DFT results

GW (G₀W₀@r2SCAN) run on monoclinic Cd5STe4 (space group Cm), selenium replacing tellurium (site 4 of 4), 1-in-12 replacement finished: calculated largest energy gap near the Fermi level = 1.273 eV, calculated HOMO-LUMO energy gap ΔE_HL = 1.273 eV
DFT-PBEsol run on K2NaI3 (space group Immm), (100) surface, 4.8 Å film finished: surface formation energy = 0.15 J/m^2
MACE-MPA-0 (machine-learned potential) run on LaScV2O8 (space group I-4m2) finished: average volume per atom = 14.0 Å3/atom
MACE-MPA-0 (machine-learned potential) run on AlGaNb2O8 (space group P-1) finished: isotropic shear modulus μ (Hill approximation) = 67.66 GPa, Hill-averaged Young's modulus = 180.7 GPa, maximum phonon frequency at Γ (simulation cell) = 783.4 cm^-1, Hill-averaged Poisson ratio = 0.336, longitudinal acoustic velocity (polycrystalline average) = 7.208 km/s, v_t (polycrystal) = 3.585 km/s
DFT-PBEsol run on orthorhombic Sn2Ge3SeTe4(100) surface (space group Imm2), film 8.4 angstroms in thickness finished: ⟨d_NN⟩ = 2.762 Å, separation of the film's two opposite outermost atomic planes = 6.788 Å, minimum distance between any two atoms = 2.585 Å
DFT (r2SCAN) run on AgCoCl3, neutral chlorine vacancy (site 1 of 3) in a sheet, 20-atom simulation cell (remark: not the ground state; doubtful) finished: electron affinity χ = 5.07 eV
DFT-PBEsol run on SiSn (space group I213) finished: average volume per atom = 22.8 Å3/atom
DFT (LDA) run on W3Fe4Ga (space group Pmmm) (remark: doubtful: the run may have ended in a false, metastable or unconverged electronic or spin state) finished: electronic density of states near the Fermi level (within about 0.4 eV) = 1.670 states/eV per atom, maximum site-projected spin moment = 0.000 μB
OFR2 run on cubic RhPdNiAl (space group F-43m), neutral nickel-on-palladium antisite, 32-atom simulation cell finished: electronic density of states near the Fermi level (within about 0.4 eV) = 0.998 states/eV per atom, DOS spin polarization near E_F = -52.02 %, net magnetic moment of the simulation cell (spin only) = 7.826 μB, maximum site-projected spin moment = 0.718 μB
DFT-PBEsol run on orthorhombic InAl4P2As3(100) surface (space group Imm2), film 6.0 angstroms in thickness finished: surface formation energy = 0.86 J/m^2
WC run on PdCu8, (100) film, about 12 Å thick ({110} on the underlying cubic axes), with Ag for the outermost Cu finished: workfunction = 4.15 eV
DFT-PBEsol run on monoclinic MgZn2Se2Te(010) surface (space group Cm), film 4.2 angstroms in thickness finished: surface formation energy = 0.33 J/m^2
EAM (force field) run on Pd4Ag3 (space group I4/mmm), (101) surface, 8.3 Å film finished: surface formation energy = 1.43 J/m^2
HISS run on Zr6VGa2, (10-10) film, thickness ≈ 13 Å, indices referred to the ordered cell, In substituted for the outermost Ga finished: electronic density of states near the Fermi level (within about 0.2 eV) = 0.726 states/eV per atom
r2SCAN+rVV10 run on orthorhombic arsenic monosulfide (space group P212121), chlorine replacing sulfur (site 1 of 2), 1-in-16 replacement (remark: doubtful: it includes the strain energy of another functional's geometry) finished: substitution energy = -0.05 eV
r2SCAN+D3(BJ)-ATM run on tetragonal Ba3Mg4La (space group P4/mmm), yttrium replacing lanthanum, 1-in-4 replacement finished: substitution energy = 0.02 eV
MGGAC run on tetragonal FrRb3Te2 (space group P-4m2), neutral rubidium vacancy (site 3 of 3), 24-atom simulation cell finished: net magnetic moment of the simulation cell (spin only) = 1.004 μB, maximum site-projected spin moment = 0.107 μB
HSE12 run on hexagonal SrMg3Ag2 (space group P6/mmm), neutral magnesium vacancy, 36-atom simulation cell finished: electronic density of states near the Fermi level (within about 0.4 eV) = 0.426 states/eV per atom
TASK run on TiMoReS6, neutral molybdenum-on-sulfur antisite (next to 2 Mo and 1 Ti) in a sheet, 27-atom simulation cell (remark: doubtful) finished: workfunction = 4.87 eV
hybrid DFT (HSE06) run on Sr2Ca2La4In7Sn (space group R-3m), far pair finished: electronic density of states near the Fermi level (within about 0.4 eV) = 0.509 states/eV per atom
DFT-PBEsol run on Ir4Co (space group I4/m), (110) surface, 12.6 Å film finished: electronic density of states near the Fermi level (within about 0.2 eV) = 1.240 states/eV per atom, DOS spin polarization near E_F = -15.24 %, maximum site-projected spin moment = 1.270 μB
PET-OMat-S+D3(BJ) (machine-learned potential) run on W3Se5Te (space group Cm) finished: E_form = -0.46 eV per atom
AM05 run on Mg4Au3As (space group R-3m), Ag substituting for Au (14-fold site), 1 in 12 finished: electronic density of states near the Fermi level (within about 0.4 eV) = 0.281 states/eV per atom
hybrid DFT (HSE06) run on VIr3 (space group Pm-3m), Li substituting for V, 1 in 8 finished: substitution energy = 1.82 eV